Relaxed structures from a DFT study of N on O's site near the interface of monoclinic HfO2(001) on amorphous SiO2

They can include metastable forms and reference structures, such as a clean host or a free molecule. Learned potentials proposed many of the starting structures, and made any amorphous part.

A periodic cell (Hf100NO355Si78, charge +2, net moment 1 μB), relaxed in HSE06:
534
Lattice="11.5873 11.5557 0 -11.3424 11.5557 0 0 0 26.6217" pbc="T T T"
O 0.563 4.038 0
O 2.906 8.619 0.049
O 0.646 15.635 0.041
O -1.032 1.822 0.058
O -3.496 8.808 0.128
O 7.928 8.837 0.121
O 3.438 11.303 0.078
O -0.851 13.392 0.076
O 3 20.228 0.085
O 1.239 6.715 0.23
O -7.841 11.351 0.187
O 1.31 18.299 0.208
O 6.275 15.685 0.302
O -1.806 5.26 0.525
O 0.604 9.289 0.497
O -3.932 11.969 0.532
O 2.889 13.832 0.502
O 0.694 20.852 0.496
O 7.543 11.768 0.608
N -8.478 13.882 0.619
O -1.74 16.769 0.558
O -6.019 7.028 0.75
Hf 5.651 11.376 0.662
O 5.565 6.788 0.756
Hf -5.719 11.256 0.752
Hf 3.606 6.804 0.882
Hf 3.66 18.326 0.94
Hf -1.457 9.001 0.99
Hf -1.351 20.55 0.953
Hf -3.672 16.08 1.066
Hf 0.726 2.209 1.189
Hf -3.709 4.45 1.237
Hf 0.9 13.779 1.203
Hf 9.206 12.303 1.394
Hf -2.221 12.356 1.356
Hf 4.841 14.727 1.382
Hf 2.399 10.086 1.539
Hf 0.126 5.568 1.586
Hf -9.062 10.083 1.573
Hf 0.271 17.132 1.587
Hf -4.609 7.909 1.685
Hf 6.834 7.962 1.674
O -3.064 14.36 1.712
Hf -6.796 14.823 1.693
O 3.741 16.45 1.746
O 3.535 4.987 1.838
O 5.792 9.655 1.835
O -10.112 11.88 1.757
O 1.305 11.859 1.768
O 8.422 14.203 1.797
O -5.512 9.697 1.942
O -0.834 7.334 2.006
O -0.724 18.886 1.977
O -5.976 13.003 2.255
O -1.375 10.708 2.382
O 10.116 10.655 2.379
O 5.578 12.974 2.351
O -3.578 17.641 2.393
O 0.901 3.748 2.532
O -3.711 6.132 2.451
O 3.269 8.315 2.535
O 1.038 15.307 2.532
O -8.176 8.34 2.564
O -0.662 1.715 2.711
O 8.595 8.625 2.706
O -2.831 8.65 2.732
O -0.559 13.298 2.705
O -5.095 15.621 2.663
O -7.58 10.905 2.8
O 3.848 10.937 2.771
O 6.429 15.548 2.818
O 1.805 17.812 2.812
O 1.561 6.264 2.908
O -1.147 5.096 3.226
O 1.232 9.734 3.25
O -3.255 12.138 3.209
O 3.671 14.398 3.217
O -0.963 16.68 3.247
O 8.253 12.082 3.268
O 1.371 21.288 3.254
O -7.809 14.444 3.374
O -5.567 7.545 3.486
O 5.894 7.56 3.465
Hf 0.327 11.563 3.643
Hf -4.187 13.879 3.639
Hf -1.966 6.956 3.727
Hf 4.823 9.33 3.738
Hf -11.143 11.547 3.651
Hf 7.259 13.82 3.684
Hf 2.75 16.159 3.694
Hf -1.832 18.501 3.704
Hf 2.521 4.687 3.801
Hf -6.615 9.301 3.774
Hf 4.086 12.594 4.025
Hf 1.74 7.951 4.136
Hf -2.809 10.309 4.088
Hf 8.656 10.272 4.1
Hf -7.391 12.538 4.08
Hf -0.474 14.901 4.147
Hf 1.896 19.47 4.139
Hf -0.632 3.334 4.159
Hf -5.149 5.652 4.191
Hf -5.042 17.248 4.176
O 6.64 10.01 4.432
O -9.414 12.322 4.41
O 2.05 12.339 4.394
O -2.621 3.017 4.501
O 4.303 5.391 4.476
O -4.81 10.014 4.47
O -2.501 14.592 4.457
O 4.443 16.927 4.483
O -0.114 19.121 4.546
O -0.253 7.56 4.582
O 10.543 10.547 5.03
O -0.934 10.561 5.024
O -5.479 12.891 4.965
O 5.979 12.858 5.025
O 1.28 3.629 5.123
O -3.248 5.923 5.115
O 3.629 8.245 5.142
O 1.429 15.192 5.092
O -3.136 17.486 5.083
O -7.814 8.246 5.164
O -0.316 1.452 5.323
O 4.373 10.711 5.333
O -0.192 13.024 5.314
O -4.753 15.339 5.303
O 2.058 6.068 5.441
O -2.52 8.391 5.377
O -7.079 10.723 5.351
O 6.724 15.323 5.383
O 2.191 17.634 5.406
O -2.384 19.932 5.36
O 1.35 8.976 5.916
O -3.19 11.325 5.887
O 8.274 11.278 5.908
O -7.751 13.537 5.935
O 3.715 13.592 5.888
O -0.854 15.921 5.942
O 1.489 20.518 5.909
O -0.98 4.371 5.954
O -5.51 6.584 6.048
O 5.955 6.59 6.028
Hf 1.576 1.723 6.308
Hf -5.172 10.95 6.307
Hf 6.271 10.954 6.29
Hf 1.715 13.289 6.282
Hf -2.867 15.613 6.325
Hf -0.488 20.173 6.342
Hf -2.992 4.046 6.357
Hf 3.928 6.358 6.392
Hf -0.627 8.618 6.359
Hf 4.05 17.901 6.387
Hf 3.1 9.653 6.747
Hf -1.441 11.979 6.706
Hf 10.013 11.964 6.716
Hf -6.033 14.309 6.705
Hf 5.434 14.297 6.722
Hf 0.746 5.056 6.827
Hf -3.77 7.343 6.799
Hf -8.364 9.646 6.765
Hf 0.892 16.613 6.788
Hf -3.641 18.907 6.789
O -9.34 11.43 7.039
O 2.135 11.443 7.032
O 4.357 4.526 7.124
O -4.745 9.127 7.106
O 6.712 9.12 7.09
O -2.384 13.794 7.104
O 9.086 13.779 7.126
O 4.491 16.081 7.141
O -0.155 6.855 7.247
O -0.03 18.406 7.219
O -0.597 10.282 7.634
O -5.143 12.607 7.627
O 6.325 12.593 7.649
O -0.467 21.825 7.636
O 1.644 3.34 7.721
O 1.77 14.9 7.701
O -2.777 17.203 7.739
O -2.899 5.649 7.764
O -7.467 7.949 7.769
O 3.998 7.956 7.757
O 0.097 1.28 7.946
O -6.681 10.512 7.934
O 4.781 10.512 7.922
O 0.218 12.841 7.932
O 2.45 5.907 8.049
O -2.115 8.19 8.039
O -4.335 15.181 7.95
O 7.142 15.17 7.991
O 2.569 17.46 8.033
O -1.991 19.741 8.024
O 2.004 9.298 8.503
O -2.536 11.635 8.495
O 8.945 11.628 8.512
O -7.047 13.996 8.533
O 4.398 13.98 8.529
O 2.128 20.85 8.508
O -0.316 4.702 8.626
O -0.187 16.26 8.601
O -4.799 7.034 8.677
O 6.664 7.033 8.659
Hf 5.666 8.806 8.942
Hf -10.381 11.107 8.886
Hf 1.085 11.113 8.875
Hf -3.44 13.431 8.887
Hf 8.032 13.421 8.909
Hf 3.323 4.204 8.987
Hf -5.799 8.804 8.955
Hf 3.448 15.758 8.98
Hf -1.243 6.515 9.09
Hf -1.11 18.062 9.065
Hf 4.821 12.147 9.289
Hf -6.65 12.155 9.287
Hf 0.156 2.885 9.393
Hf -4.368 5.202 9.442
Hf -2.096 9.836 9.365
Hf 9.377 9.822 9.369
Hf 0.279 14.446 9.369
Hf -4.248 16.762 9.428
Hf 2.484 7.553 9.468
Hf 2.615 19.099 9.466
O -4.079 9.536 9.735
O 7.389 9.534 9.726
O -8.644 11.826 9.658
O 2.824 11.813 9.657
O -1.713 13.994 9.844
O -1.831 2.436 9.866
O 0.524 7.093 9.935
O 5.216 16.445 9.863
O -6.251 16.454 9.853
O 0.649 18.646 9.919
O -0.214 10.139 10.194
O -4.761 12.408 10.238
O -0.086 21.688 10.202
O 2.023 3.183 10.313
O 6.708 12.399 10.252
O 2.141 14.738 10.298
O -2.502 5.364 10.382
O -7.034 7.739 10.39
O 4.427 7.741 10.38
O -2.38 16.923 10.364
O -6.329 10.234 10.518
O 5.137 10.232 10.508
O 0.584 12.55 10.537
O 7.457 14.846 10.529
O -4.013 14.85 10.508
O 0.463 0.991 10.555
O 2.836 5.603 10.648
O 2.959 17.161 10.636
O -1.775 7.91 10.739
O -1.649 19.467 10.722
O 2.11 8.827 11.111
O 8.976 10.945 11.139
O -2.498 10.957 11.131
O -7.029 13.179 11.065
O 4.438 13.183 11.057
O 2.237 20.376 11.107
O -0.093 15.423 11.238
O -0.212 3.864 11.259
O -4.746 6.121 11.52
Hf -9.024 12.774 11.541
Hf 2.44 12.772 11.525
O -4.623 17.674 11.498
Hf -2.251 3.627 11.591
Hf 4.711 5.926 11.634
Hf -4.409 10.468 11.611
Hf 7.063 10.463 11.606
Hf -2.128 15.18 11.571
Hf 4.835 17.476 11.638
Hf 0.11 8.242 11.727
Hf 0.237 19.793 11.716
Hf -0.708 11.533 11.832
Hf 10.762 11.525 11.85
Hf -5.219 13.762 11.79
Hf 6.247 13.757 11.798
Hf -7.609 9.465 11.907
Hf 3.856 9.469 11.901
Hf 1.672 16.149 12.034
Hf 1.553 4.595 12.052
O -8.452 11.136 12.327
O 3.023 11.142 12.329
Hf -3.07 7.043 12.427
O -3.953 8.772 12.385
O 7.515 8.76 12.373
Hf -2.939 18.589 12.397
O -6.332 15.426 12.489
O 5.133 15.422 12.493
O 1.461 6.871 12.593
O 1.585 18.421 12.584
O -0.448 9.837 12.706
O -0.315 21.379 12.709
O -1.708 13.209 12.78
O 9.761 13.206 12.79
O 2.667 14.452 12.841
O 2.551 2.899 12.862
O -4.139 12.235 12.87
O 7.331 12.232 12.875
O -7.453 7.693 12.99
O 4.012 7.698 12.986
O -3.727 14.629 13.023
O 7.741 14.628 13.033
O -2.131 4.96 13.082
O -6.02 10.525 13.096
O 5.457 10.523 13.083
O 0.823 12.217 13.138
O -2.004 16.503 13.063
O -0.992 7.076 13.195
O -10.639 12.218 13.164
O -0.864 18.62 13.172
O 3.285 5.39 13.286
O 3.404 16.938 13.279
Si 4.116 14.677 13.55
Si 2.723 6.887 13.601
O -6.549 13.178 13.603
O 4.905 13.17 13.59
Si -3.092 13.266 13.637
Si 8.376 13.264 13.643
Si -7.337 14.685 13.562
O 0.578 16.322 13.641
Si 2.843 18.435 13.597
O 0.454 4.776 13.655
Si -0.894 5.581 13.946
Si -0.77 17.128 13.931
Si -6.3 11.631 14.249
Si 5.169 11.628 14.235
O 1.618 9.843 14.27
O 1.749 21.407 14.282
O -3.417 6.952 14.398
O -3.272 18.479 14.368
Si -10.619 11.305 14.492
Si 0.848 11.305 14.466
O 2.328 7.434 15.071
O -0.655 11.043 15.058
O 10.798 11.027 15.053
O -7.54 11.116 15.1
O 3.939 11.076 15.078
O -7.423 15.094 15.078
O 4.006 15.069 15.067
O 2.447 18.983 15.066
O -3.131 13.244 15.258
O 8.337 13.254 15.263
O -5.185 11.817 15.39
O 6.273 11.84 15.379
O -1.079 5.371 15.541
Si 1.641 8.829 15.547
O -2.453 9.12 15.529
O 8.996 9.093 15.536
O -0.951 16.914 15.526
Si 1.766 20.379 15.547
O 1.657 11.997 15.706
Si -3.217 7.701 15.797
O -9.828 11.979 15.756
Si -3.097 19.215 15.776
O 0.102 8.676 15.984
Si -1.084 9.796 16.012
O 0.222 20.22 15.969
Si -0.972 21.33 16.002
Si -4.431 12.955 16.238
Si 7.024 12.979 16.228
Si -8.551 11.156 16.342
Si 2.917 11.165 16.307
O 6.796 7.876 16.428
O -5.312 14.313 16.433
O 6.142 14.338 16.412
O -4.642 7.987 16.476
Si -6.703 15.155 16.511
Si 4.747 15.174 16.488
O -8.978 9.617 16.691
O 2.479 9.636 16.685
O 4.812 5.169 16.825
O 4.918 16.755 16.75
O -2.408 6.914 16.991
O -2.293 18.438 16.979
Si -1.2 5.848 17.078
Si -1.074 17.386 17.065
O 0.19 6.532 17.548
O -1.241 10.346 17.505
O 10.225 10.325 17.494
O 3.7 14.573 17.548
O 0.303 18.092 17.534
O 4.591 7.74 17.644
O -7.914 11.892 17.621
O 3.541 11.93 17.568
O -7.755 14.528 17.55
O -6.849 7.744 17.678
O -4.121 12.358 17.706
O 7.331 12.386 17.696
Si 6.087 8.379 17.768
O 6.32 9.966 17.815
Si -5.356 8.376 17.851
Si 4.361 17.738 17.918
Si 4.236 6.183 17.954
O -5.195 9.965 18.028
O 2.781 17.597 18.104
O -1.447 4.692 18.229
O 2.661 6.006 18.161
O -1.301 16.229 18.221
Si -8.217 13.269 18.429
Si 3.222 13.293 18.391
O 1.551 1.742 18.746
Si 7.036 11.121 18.694
O 1.649 13.326 18.721
Si 1.35 17.925 18.743
Si 1.219 6.361 18.773
Si -4.409 11.158 18.785
Si -1.38 10.619 19.073
Si 10.064 10.605 19.058
O -4.774 7.706 19.221
O 6.65 7.826 19.2
O 5.133 17.228 19.241
O 5.026 5.754 19.299
O -2.966 10.745 19.403
O 8.47 10.728 19.356
O 10.891 11.939 19.416
O -0.56 11.955 19.43
O 1.316 7.714 19.63
O 1.425 19.272 19.613
Si -0.742 4.379 19.688
O 0.668 5.175 19.721
O 4.111 13.3 19.721
Si -0.585 15.949 19.68
O 0.839 16.716 19.683
O -7.322 13.333 19.765
Si 0.399 1.474 19.854
O -0.706 9.411 19.919
O 5.952 11.393 19.857
Si 0.533 13.05 19.864
O -0.608 20.959 19.919
O -0.44 2.832 19.994
O -5.398 11.568 19.996
O -0.313 14.406 20.036
Si -5.298 6.431 20.06
Si 6.185 6.557 20.072
O -4.068 5.441 20.334
O -3.876 17.189 20.327
O -9.649 10.111 20.45
Si 0.727 8.92 20.494
O 1.832 10.113 20.465
Si 0.832 20.471 20.483
Si 4.951 12.334 20.692
Si -6.514 12.403 20.801
O -1.654 4.851 20.942
O -1.475 16.509 20.92
O -10.17 12.54 21.217
O 1.324 12.551 21.211
O -5.983 6.809 21.491
O 5.522 6.922 21.524
O 5.971 13.239 21.544
Si -2.957 16.601 21.507
Si -3.123 4.987 21.558
Si -9.277 11.22 21.58
Si 2.209 11.228 21.589
O -7.673 11.54 21.576
O 3.813 11.53 21.559
O -5.645 13.293 21.844
O -3.526 15.114 21.897
O 0.535 8.48 22.049
O 5.354 15.732 21.976
O -6.021 15.843 21.956
O 0.642 20.028 22.038
O 7.88 15.126 22.152
Si 6.376 14.541 22.375
Si -5.002 14.658 22.384
Si 5.044 5.769 22.541
Si 5.165 17.233 22.557
O -3.151 6.147 22.715
O -3.054 17.619 22.798
O 3.529 5.859 23.039
O -9.745 10.576 23.012
O 1.723 10.593 23.029
O 3.672 17.366 23.095
Si 0.755 9.318 23.408
Si 0.855 20.879 23.391
O -5.462 5.796 23.858
O 6.172 14.048 23.917
O -5.417 17.406 23.91
O -0.566 21.405 23.94
Si -4.066 6.555 23.997
O -0.665 9.797 23.999
O -4.864 14.509 24.017
Si -3.975 18.078 24.055
O -0.319 3.026 24.347
O 1.674 4.682 24.283
O -4.328 8.12 24.261
O 7.161 8.085 24.318
O -1.227 12.238 24.33
O 10.086 12.281 24.282
O -0.06 14.508 24.391
O 1.796 16.3 24.355
Si 3.187 5.152 24.458
O -3.182 10.37 24.508
O 8.245 10.362 24.471
O 1.343 8.366 24.584
O 3.642 12.972 24.576
Si 3.327 16.736 24.55
O 1.427 19.95 24.588
O -7.291 15.328 24.697
O -0.748 5.521 24.762
Si -1.661 10.748 24.81
Si 9.76 10.758 24.771
O -9.187 12.824 24.832
O -0.716 16.975 24.767
Si 4.909 13.983 24.895
O 4.212 15.429 24.946
Si 0.318 4.359 25.025
Si -0.554 1.671 25.121
Si 0.443 15.895 25.052
Si -0.241 13.144 25.184
Si -5.943 14.611 25.182
O -3.322 5.998 25.335
Si -4.167 9.351 25.302
Si 7.262 9.38 25.302
O -3.295 17.43 25.422
O 0.971 1.085 25.638
O -6.494 13.085 25.58
O 3.499 6.075 25.697
O 5.918 10.144 25.707
O 1.244 12.594 25.669
O 3.573 17.786 25.697
Si -1.781 6.198 25.791
O -5.502 10.102 25.761
Si -1.706 17.685 25.809
O -1.306 7.696 26.033
Si 2.879 12.632 25.965
Si -8.033 12.739 26.031
O -1.285 19.196 26.008
Si 1.388 8.191 26.181
Si 1.511 19.775 26.181
O 9.947 10.748 26.387
O -1.521 10.769 26.438
O 5.31 13.362 26.363
O -5.368 15.229 26.601
